rhombohedral Fe3 Zn1 (space group R-3m), spin polarisation off | r2SCAN | a-axis lattice constant 2.468 Å | unit cell dimension c 24.32 Å | mass per unit volume 9.042 g cm⁻³ | ⟨d_NN⟩ 2.397 Å
MnCoSi2 (space group P21) | r2SCAN | electronic density of states near the Fermi level (within about 0.2 eV) 0.648 states/eV per atom
monoclinic Br1 Ge1 I1 (space group C2/m) | GLLB-SC (remark: doubtful) | direction-averaged hole mass m_h (harmonic mean) 0.736 m₀
orthorhombic ordered Mg0.5Cd0.5Te (space group Pmn21) | HSE06 | mass per unit volume 4.714 g cm⁻³ | ⟨d_NN⟩ 2.806 Å
monoclinic Au1 O6 Sb1 Sr2 (space group C2/m), using the Sr2AuBiO6 cell parameters | MACE-MPA-0 (machine-learned potential) | isotropic shear modulus μ (Hill approximation) 30.08 GPa | Hill Young's modulus E_H 79.20 GPa | Poisson's ratio (Hill) 0.317 | polycrystalline longitudinal sound velocity 4.246 km/s | transverse acoustic velocity v_T in polycrystalline form 2.200 km/s | Debye temperature derived from elastic moduli 292.4 K
monoclinic ordered Sr0.5Ba0.5O2 (space group C2/m) | HSE06 | enthalpy of formation -1.95 eV/atom
orthorhombic Lu1 O1 P1 V1 (space group Pmma), +2% (100) biaxial strain, out-of-plane dimension fixed | HSE06 | total magnetic moment per atom 0.00 Bohr magnetons per atom
orthorhombic Al1 Mo1 Pt1 (space group Cmmm) | SevenNet-l3i5 (machine-learned potential) (remark: doubtful: it relaxed to a cell whose proportions differ from the given one's by over 8%) | minimum optical phonon frequency ω_min at the Γ point (imaginary modes negative) 34.81 cm⁻¹
Mg3SnSe2Te2 (space group R3m) | PBEsol | volume 24.5 Å^3/atom
AuBr3 (space group P21/c) | HSE06+D3(BJ) | computed minimum direct band gap 1.668 eV | direction-averaged hole mass m_h (harmonic mean) 2.315 m₀
hexagonal Cu1 La3 Se7 Sn1 (space group P63), (0001)-plane biaxial strain: -1% | r2SCAN | volume 26.6 Å^3/atom
PrFeSiGe (space group Amm2), -3% uniaxial strain along [001], other dimensions held | PBEsol | electronic density of states near the Fermi level (within about 0.2 eV) 1.736 states/eV per atom | spin polarisation near the Fermi level 70.14 % | largest local magnetic moment (spin contribution) 1.943 Bohr magnetons | strain-induced change in total energy 9.676 meV per atom | uniaxial tensile stress (negative in compression) -6.389 GPa